DFT results

Ru(cyclo[C(CH2CH2)CHCHCHCH])(EtCp) adsorbed on Ru(10-11) / rev-vdW-DF2 (remark: some starts fell apart, so it may be short-lived) / shortest bond from adsorbate Ru to surface Ru: 2.62 Å / shortest bond from adsorbate C to surface Ru: 2.16 Å / shortest bond from adsorbate H to surface Ru: 1.78 Å / longest Ru-C bond length within the adsorbate: 2.32 Å / C-H bond length within the adsorbate: 1.25 Å / longest C-C bond length within the adsorbate: 1.53 Å